DFT results

Crystal; Space group; Method; Result
hafnium monosulfide; I4_1md; PBEsol; "ρ 10.51 g cm⁻³; mean NN distance 2.574 Å; cell length a 3.367 Å; unit-cell parameter c 11.73 Å; ⟨d⟩ from the Hf site to its 6 NNs 2.576 Å"
Nb7Mo; P4/mmm; PBEsol; "ρ 9.018 g cm⁻³; mean NN distance 2.807 Å; cell length a 4.590 Å; unit-cell parameter c 6.524 Å; mean radius of the first coordination shell around the niobium site 2.948 Å"
BaSrCa2Li; P4/mmm; r2SCAN; "ρ 2.147 g cm⁻³; mean NN distance 3.365 Å; cell length a 6.202 Å; unit-cell parameter c 6.275 Å; ⟨d⟩ from the Li site to its 6 NNs 3.113 Å"
Au6Sb3TeSe2; Cm; PBEsol; "ρ 11.53 g cm⁻³; mean NN distance 2.686 Å; cell length a 6.955 Å; unit-cell parameter b 12.02 Å; unit-cell parameter c 6.727 Å; β (conventional cell) 110.1 degrees"
Mo2NiSi2; P4/mbm; r2SCAN; "ρ 7.694 g cm⁻³; mean NN distance 2.367 Å; cell length a 5.956 Å; unit-cell parameter c 3.733 Å; ⟨d⟩ from the Mo site to its 15 NNs 2.826 Å"
TaVN2; P-6; r2SCAN; "ρ 10.32 g cm⁻³; mean NN distance 1.981 Å; cell length a 5.061 Å; unit-cell parameter c 5.656 Å; mean radius of the first coordination shell around the vanadium site 2.006 Å"
Ti6SeO5; P-62m; r2SCAN; "ρ 5.675 g cm⁻³; mean NN distance 2.197 Å; cell length a 5.082 Å; unit-cell parameter c 5.838 Å; mean separation ⟨d⟩ between oxygen and its 6 closest neighbors 2.213 Å; mean separation ⟨d⟩ between selenium and its 6 closest neighbors 2.365 Å"
CaPb4Se5; I4/m; r2SCAN; "ρ 7.256 g cm⁻³; mean NN distance 3.019 Å; cell length a 9.710 Å; unit-cell parameter c 6.135 Å; mean separation ⟨d⟩ between selenium and its 6 closest neighbors 3.070 Å"
Ba3GeSe5; I4/mcm; r2SCAN; "ρ 5.223 g cm⁻³; mean NN distance 2.780 Å; cell length a 8.784 Å; unit-cell parameter c 14.50 Å; ⟨d⟩ from the Ge site to its 4 NNs 2.332 Å"
Na2LiTaSSe3; Cm; r2SCAN; "ρ 2.690 g cm⁻³; mean NN distance 2.484 Å; cell length a 10.06 Å; unit-cell parameter b 9.867 Å; unit-cell parameter c 6.260 Å; β (conventional cell) 92.76 degrees"
Mg3Zr2; R-3m; r2SCAN; "ρ 3.635 g cm⁻³; mean NN distance 3.146 Å; cell length a 3.226 Å; unit-cell parameter c 38.82 Å; ⟨d⟩ from the Zr site to its 12 NNs 3.194 Å"
Ta2CrCo3; R-3m; PBEsol; "ρ 13.09 g cm⁻³; mean NN distance 2.473 Å; cell length a 4.777 Å; unit-cell parameter c 11.37 Å; mean separation ⟨d⟩ between cobalt and its 6 closest neighbors 2.374 Å"